Simulation summary

Formula & System & Functional & Remark & Result \\
\hline
N_O near the a-Al2O3/a-InGa3Zn2O8 interface & 5.2 Å into the amorphous Al2O3 from interface 1, at a site bonded to 4 Al & TASK & one site in one model; shallow levels aren't counted; includes a wider rearrangement of the stack; a more oxidized form may be more stable & stable charge with the Fermi level at the VBM of amorphous InGa3Zn2O8 5 e; stable charge with the Fermi level at the CBM of amorphous InGa3Zn2O8 -1 e \\
Pca2₁ ZrO2 with Al on 6.25% and Ta on 6.25% of the cation sites & clamped to the polar phase's (001) plane at +2% biaxial strain, in its own lowest orientation, one quasi-random Zr28Al2Ta2O64 cell & r2SCAN+rVV10 & - & effective coordination number of Al 5.8; mean bond length of Al 1.964 Å; effective coordination number of Zr 6.3; mean bond length of Zr 2.137 Å; effective coordination number of Ta 6.0; mean bond length of Ta 2.015 Å \\